DFT-r2SCAN gives CsZnPO4 (P21/c) a mean electron effective mass of 0.47 m_e.
DFT-r2SCAN predicts that ordered Sr₀.₅Ca₀.₅RuO₃ (Pmc2₁) has an electrons per atom (filled shells, Ru 4d) of 5.9, a band centre from the Fermi level (filled shells, Ru 4d) of -4.11 eV, an electrons per atom (filled shells, O 2p) of 5.0 and a band centre from the Fermi level (filled shells, O 2p) of -4.48 eV.
r2SCAN+U gives MnWO3Cl2 (Cmcm) an energy above hull of 69 meV/atom and a density of 4.69 g/cm³.
r2SCAN+U predicts that MgMnSi₂O₆ (C2/c) has an electron mass (normal to the ab plane) of 0.43 m_e, an electron mass (along b) of 0.45 m_e and an electron mass (along a) of 0.46 m_e.